Crystal & System & Theory & Remark & Electronic reaction energy [eV] & Reaction free energy with each gas at 1 bar (200 °C) [eV] & Reaction free energy with each gas at 1 bar (300 °C) [eV] & Reaction free energy with each gas at 1 bar (400 °C) [eV] \\
\hline
reaction Ni(CH2CHCH2)Cp(g) + 77/10 O2(g) → Ni(s) + 37/5 CO2(g) + 3/5 CO(g) + 5 H2(g) & - & optB88-vdW//rev-vdW-DF2 & this method missed its lab check, putting depositions too far uphill & -31.10 & -33.94 & -34.40 & -34.88 \\
reaction 1/2 [CoCl2]2(g) + SiH4(g) → Co(s) + SiCl2(g) + 2 H2(g) & - & r2SCAN+rVV10//rev-vdW-DF2 & this method missed its lab check, putting depositions too far uphill & -0.11 & -0.98 & -1.14 & -1.30 \\
the reaction Cu(dmap)2(g) + [Al(N(CH3)2)3]2(g) → Cu(s) + 2 Al(N(CH3)2)2(dmap)(g) + 2 CH3NCH2(g) + H2(g) & dmap: 1-dimethylamino-2-propoxide & rev-vdW-DF2 & this method missed its lab check, putting depositions too far uphill & 0.26 & -2.52 & -3.02 & -3.52 \\
reaction 2 Ni(dmap)2(g) + 7 Al(CH3CH(CH2)CH3)3(g) → Ni2Al3(s) + 4 Al(CH3CH(CH2)CH3)2(dmap)(g) + 13 CH3C(CH2)CH3(g) + 13/2 H2(g) & dmap: 1-dimethylamino-2-propoxide & r2SCAN+rVV10//rev-vdW-DF2 & this method missed its lab check, putting depositions too far uphill & -1.25 & -12.98 & -15.05 & -17.14 \\
deposition reaction ZrI$_4$ + 2 SiHCl$_3$ + 4 H$_2$ → ZrSi$_2$ + 6 HCl + 4 HI (solid ZrSi$_2$, all other species gaseous) & - & RPBE//rev-vdW-DF2 & this method missed its lab check, putting depositions too far uphill & 7.45 & 5.34 & 4.93 & 4.52 \\
reaction 4 W(s) + Zn(C2H5)2(g) → 4 WC(s) + Zn(s) + 5 H2(g) & - & rev-vdW-DF2 & this method missed its lab check, putting depositions too far uphill & -1.54 & -4.38 & -4.76 & -5.14 \\
the reaction NbH3Cp2(g) + 4 SiH3Cl(g) → NbSi2(s) + 2 CpH(g) + 2 SiH2Cl2(g) + 9/2 H2(g) & - & r2SCAN+rVV10//rev-vdW-DF2 & this method missed its lab check, putting depositions too far uphill & -0.72 & -2.76 & -3.17 & -3.58 \\
reaction MoCp2Cl2(g) + 1/2 Si2H6(g) → Mo(s) + 2 CpH(g) + SiCl2(g) + 1/2 H2(g) & - & r2SCAN+rVV10//rev-vdW-DF2 & this method missed its lab check, putting depositions too far uphill & 1.39 & -0.25 & -0.58 & -0.90 \\